Task: estimate the HSE06 result for orthorhombic MgGa2SiN4 (space group Pmn2_1).
Answer: calculated Eg (direct) 4.58 eV

Q: What does HSE06 give for tetragonal CaCdBe2F8 (space group I-4m2)?
A: The calculated Eg (direct) is 8.42 eV.

Q: What does r2SCANh give for NaBiNiTeO6 (space group P21)?
A: The calculated Eg (direct) is 3.83 eV, the theoretical density is 7.23 g/cc and the formation energy with respect to competing phases is 45 meV atom⁻¹.

Task: estimate the HSE06 result for monoclinic zinc pyroarsenate (space group C2/c).
Answer: calculated Eg (direct) 4.17 eV and bandgap calculated with spin–orbit coupling (SOC) 4.17 eV

Task: estimate the r2SCAN+U+rVV10 result for V2W3O14 (space group R-3m).
Answer: calculated Eg (direct) 1.74 eV

Task: estimate the HSE06 result for orthorhombic SnTa2O6 (space group Pnma).
Answer: calculated Eg (direct) 3.57 eV

Q: What does r2SCAN give for orthorhombic ScGa2AlO6 (space group Pna2_1)?
A: The calculated Eg (direct) is 4.53 eV.

Q: What does HSE06 give for monoclinic NaMg2Al2SbTe4 (space group C2)?
A: The calculated Eg (direct) is 2.82 eV and the bandgap calculated with spin–orbit coupling (SOC) is 2.60 eV.

Q: What does HSE06+D3 give for orthorhombic GaSBr (space group Pca2_1)?
A: The calculated Eg (direct) is 3.88 eV, the bandgap calculated with spin–orbit coupling (SOC) is 3.76 eV, the theoretical density is 3.96 g/cc and the formation energy with respect to competing phases is -22 meV atom⁻¹.

Task: estimate the HSE06 result for Na4Zr2Si3O12 (space group R-3c).
Answer: calculated Eg (direct) 6.10 eV

Q: What does r2SCAN+U give for monoclinic NaCa6O6(O2) (space group P2_1/c)?
A: The calculated Eg (direct) is 0.29 eV.

Q: What does HSE06 give for In2GaAlAs4 (space group I-4)?
A: The calculated Eg (direct) is 1.17 eV, the bandgap calculated with spin–orbit coupling (SOC) is 1.05 eV, the theoretical density is 5.10 g/cc and the formation energy with respect to competing phases is 7 meV atom⁻¹.

Task: estimate the HSE06 result for rhombohedral Ca3GeTe4 (space group R3m).
Answer: calculated Eg (direct) 1.49 eV and bandgap calculated with spin–orbit coupling (SOC) 1.46 eV

Q: What does r2SCANh give for monoclinic Y11Ga20VO48 (space group C2)?
A: The calculated Eg (direct) is 3.43 eV and the theoretical density is 5.81 g/cc.

Q: What does r2SCAN give for tetragonal Ba2SrSi4 (space group P4_2/mnm)?
A: The calculated Eg (direct) is 0.21 eV.

Q: What does HSE06 give for monoclinic Ba9Bi2Te6 (space group P2_1/c)?
A: The calculated Eg (direct) is 1.22 eV.

Q: What does r2SCANh give for triclinic CdSe3I2 (space group P-1)?
A: The calculated Eg (direct) is 2.74 eV, the theoretical density is 4.56 g/cc and the formation energy with respect to competing phases is 49 meV atom⁻¹.

Task: estimate the HSEsol result for trigonal HgMo2Te4 (space group P-3m1).
Answer: calculated Eg (direct) 1.51 eV, bandgap calculated with spin–orbit coupling (SOC) 1.10 eV, theoretical density 8.46 g/cc and formation energy with respect to competing phases 22 meV atom⁻¹

Task: estimate the r2SCAN0 result for triclinic Lu5CdSc5SiO18 (space group P1).
Answer: calculated Eg (direct) 5.66 eV, theoretical density 6.81 g/cc and formation energy with respect to competing phases 73 meV atom⁻¹

Task: estimate the HSE06 result for ZnInGa2As3Te (space group Pmn21).
Answer: calculated Eg (direct) 1.05 eV and bandgap calculated with spin–orbit coupling (SOC) 0.95 eV

Task: estimate the HSE06 result for monoclinic KBa2IrO6 (space group P2_1/c).
Answer: calculated Eg (direct) 1.21 eV

Task: estimate the HSE06 result for tetragonal K2Zn21Se22 (space group P-4m2).
Answer: calculated Eg (direct) 2.27 eV

Q: What does HSE06 give for monoclinic HZO (space group P2/c)?
A: The calculated Eg (direct) is 6.13 eV.

Task: estimate the HSE06 result for rhombohedral KSr3SbO6 (space group R-3c).
Answer: calculated Eg (direct) 4.63 eV